First-principles data

reaction Mo((CH3)3CN)(N(CH3)2)2* → Mo((CH3)3CN)(N(CH3)2)* + N(CH3)2* on Mo/N-terminated β-Mo2N(001) by optB88-vdW//rev-vdW-DF2 (remark: this method puts whole depositions too far uphill; the program warned about an electronic state) => reaction energy with each species adsorbed separately -0.05 eV
quartz (SiO2) (No. 154), defect pair of the silicon vacancy and phosphorus replacing silicon, net spin 1 μB at charge -2 and 0 μB at charge -3, in a metastable form at charge -3 by HSE06 (remark: one charge is never the lowest (negative U); an unsure charge correction) => ΔQ (-2/-3) 7.16 amu^½ Å, ΔR_max between charge states -2 and -3 1.15 Å